Calculations on the AuBaBiSe₃(010) surface [P2₁/m] (8.5-Å-thick slab) with HSE (remark: doubtful: the cells may differ in a second way, such as a distortion that only some of them made, so their differences needn't come from the stated change) yield a VBM depth below vacuum of 6.1 eV.
Calculations on a neutral native oxygen interstitial (Oᵢ) in BaMoO₆Sb [P312] (27 atoms per supercell) with GGA-PBEsol yield an electronic DOS in a window of about ±0.4 eV centered on the Fermi energy of 0.100 states/eV per atom.